Calculations on a W2TaB(112) slab (I41/amd, #141) with DFT-r2SCAN yield a workfunction of 4.76 eV.